DFT results

When In3 Ni2 (space group P3̄m1) (-1.5% uniaxial strain along [11-20]) is calculated with r2SCAN, the average DOS within approximately ±0.2 eV of the Fermi level is 0.311 states/eV per atom, the strain energy is 1.522 meV/atom and the σ (uniaxial, tension positive) is -1.896 GPa. We ran LDA on Cu5 Rh1 (space group P3̄m1) and found that its average DOS within approximately ±0.2 eV of the Fermi level is 0.552 states/eV per atom. We ran HSE06 on Ta1 Zn7 (space group Fm3̄m) (-1.5% uniaxial strain along [111]) and found that its average DOS within approximately ±0.2 eV of the Fermi level is 0.175 states/eV per atom. We ran LDA on Ni2 Si2 Zr1 (space group I4/mmm) and found that its average DOS within approximately ±0.2 eV of the Fermi level is 0.584 states/eV per atom.